Simulation summary

## In3PAsSb (Imm2), (100) surface, 4.3 Å film
LDA results
valence band maximum below the vacuum level: 4.92 eV

## Nb2Cr2CN (P4mm)
SevenNet-0 (machine-learned potential) results
bulk elastic modulus: 258 GPa

## Ge2Sn3SiN8 (Cm)
PBE results
mh* (harmonic average over directions): 0.790 m_e
energy of mixing ΔE_mix (reference states: GeSi2N4 and GeSn2N4, both in space group R3m): 57.04 meV per atom

## Ni5CuAl6(010) surface (Cmmm), 6.1 Å thick layer
r²SCAN+rVV10 results
near-Fermi-level density of states (DOS, window half-width ≈ 0.2 eV): 0.451 states/eV per atom

## β-silicon nitride(0001) surface, 4.4 Å thick layer
PBEsol results
valence band maximum below the vacuum level: 5.89 eV

## Bi2Sb2SeTe5 (Pm), isolated sheet, N = 3 layers
r²SCAN+D3(BJ) results
conduction-band effective mass: 0.11 m_e

## Mo (Im-3m), (110) surface, 11.2 Å film
PBE results
surface formation energy: 2.84 J/m²
observed: Mo (Im-3m): mean surface energy = 1.96 J/m² (at melting point)

## Ga2AlBi3 (I-4m2)
MACE-MPA-0 (machine-learned potential) results
cell volume per atom: 32.7 Å³/atom

## vanadyl molybdate (VMoO5) (P4/n), N atom occupying an O lattice site (1-fold site), doped with 10% nitrogen
PBEsol results
near-Fermi-level density of states (DOS, window half-width ≈ 0.4 eV): 0.130 states/eV per atom
spin polarization near the Fermi level: 20.15 %
total spin moment ms of the cell: 0.586 Bohr magnetons
max. atomic spin moment ms: 0.467 Bohr magnetons

## MoTaS4 (P-6m2), neutral Ta-on-Mo antisite, 24-atom cell
PBE+D3(BJ) results
mean outward relaxation of the nearest neighbours around the defect: 0.028 Å
max. displacement of host atoms: 0.029 Å

## BaIn4, (100)-oriented film, approximately 7 Å thick, with Mg on the outermost In sites
PBE results
remark: doubtful
near-Fermi-level density of states (DOS, window half-width ≈ 0.2 eV): 0.770 states/eV per atom

## CdI2-type tin(IV) selenide, isolated sheet, N = 2 layers
r2SCAN results
calculated Eg: 0.94 eV
observed: SnSe2 (P-3m1): band gap = 1.0 eV (n-type)

## orthorhombic cobalt monophosphide(100) surface, 5.0 Å thick layer
LDA results
near-Fermi-level density of states (DOS, window half-width ≈ 0.2 eV): 0.857 states/eV per atom

## TlSe-type thallium indium ditelluride(101) surface, 10.7 Å thick layer
PW91 results
remark: doubtful: it includes the strain energy of another functional's geometry
surface formation energy: 0.38 J/m²

## SiSn (F-43m), (110) surface, 10.6 Å film, hydrogen-capped
HSE06@PBE results
electron affinity: 3.19 eV

## CdTeMoO6 (P-42_1m), isolated sheet, layer number N = 1
PBE0@PBE results
calculated Eg (direct): 5.593 eV
observed: bulk CdTeMoO6 (tetragonal, P-421m): band gap = 3.59 eV